* interstitial H in amorphous In-Si oxide (In:Si = 14:1), mean over sites: HSE06 (remark: a learned potential made the glass; probably too shallow; leaves out levels buried in the valence band, so may be too shallow) occupied Kohn–Sham level of H with respect to the conduction-band bottom at charge -1 -1.50 eV
* amorphous indium gallium tin oxide (In:Ga:Sn = 4:1:1 in atomic ratio) with interstitial hydrogen, per-site values, averaged: HSE06 (relaxed in HSE06) (remark: a learned potential made the glass; probably too shallow; leaves out levels buried in the valence band, so may be too shallow) occupied Kohn–Sham level of H with respect to the conduction-band bottom at charge -1 -1.71 eV